Computed values

ordered GaAs0.4Sb0.6 in I-4m2, No. 119 by DFT (r2SCAN) → theoretical smallest direct gap 0.392 eV
ordered W0.75Mo0.25Se2 in P-6m2, No. 187, -1.2% biaxial strain parallel to (0001) by PBE0 → theoretical smallest direct gap 2.598 eV